Calculated properties

## SiO2-B2O3 glass (molar ratio 95.3:4.7)
r2SCAN+rVV10 results
remark: a learned potential made the glass; the cells have voids
density: 2.19 g/cm³